Computed values

With HISS, we obtain for the neutral point defect P_Pd (4-fold site) in tetragonal AuLa2P4Pd3 in P-4m2, tetragonal (40 atoms per supercell) a DOS within ~0.4 eV of EF of 0.270 states/eV per atom. With r²SCAN+rVV10, we obtain for the neutral point defect O_i in tetragonal CuNb3 in P4/nmm, tetragonal (32 atoms per supercell) a DOS within ~0.4 eV of EF of 0.721 states/eV per atom. Calculations on the (010) surface of Al5P2As2Sb in Cm (8.0 Å film) with HSE12s yield an E_vac − E_CBM of 4.16 eV. With GGA-PBEsol, we obtain for Ge substituting for Al (next to 6 Al, 3 Co, 4 Ir and 1 Rh) in Ir2RhCoAl4 in R-3m (1 in 16) a unit cell dimension a of 4.176 Å, a unit-cell parameter c of 20.50 Å, an average distance from the dopant site to its 14 nearest neighbors of 2.718 Å and a per-atom volume change ΔV/V0 of 0.371 %.